First-principles data

We ran DFT-LDA on In2Ge2ScGaSe6 (space group C2) and found that its calculated energy band gap is 0.00 eV.
When BaLaAuS2Se (space group Cmcm) is calculated with hybrid DFT (HSE06), the calculated energy band gap is 2.36 eV.
When FeC2 (space group Pnnm) (on the lattice of FeN2) is calculated with AM05, the net magnetization is 0.12 Bohr magnetons per atom.
When Al3P2As (space group Imm2) is calculated with GFN1-xTB (tight binding), the lowest zone-center optical phonon frequency (negative if imaginary) is 87.78 1/cm.
When GaAlB2As4 (space group Amm2) is calculated with DFT (PBEsol), the polycrystalline P-wave velocity is 6.112 km/s, the polycrystalline shear wave velocity is 3.637 km/s and the Debye temperature ΘD from the average sound velocity is 458.6 K.
When HfTa2VC2 (space group Pm) is calculated with PET-OMAD-S (machine-learned potential), the lowest zone-center optical phonon frequency (negative if imaginary) is 127.2 1/cm.
When Nb3W (space group Pm-3n) (+3.38% shear strain between [001] and [110]) is calculated with DFT (PBEsol), the lowest zone-center optical phonon frequency (negative if imaginary) is 101.4 1/cm.
We ran hybrid DFT (HSE06) on Na2Rh (space group Fm-3m) (remark: doubtful; without LO-TO splitting) and found that its highest optical phonon frequency at Γ is 119 1/cm.
We ran EAM (force field) on WMo2 (space group P-1) (+3% biaxial strain in the (010) plane) and found that its atomic volume is 16.3 Å³ per atom.
We ran DFT (PBEsol) on Ir2Al3 (space group P-3m1) (remark: without LO-TO splitting) and found that its highest optical phonon frequency at Γ is 371 1/cm.
We ran DFT (PBEsol) on Sc6YInO12 (space group R-3) (on the lattice of Sc6YGaO12) and found that its calculated energy band gap is 4.20 eV.
When MgZnSb2O7 (space group C2) is calculated with DFT-LDA, the ΔEf is -1.70 eV/atom.